Calculated properties

IrScY in P-62m / r²SCAN+SOC / average volume per atom: 21.7 Å³/atom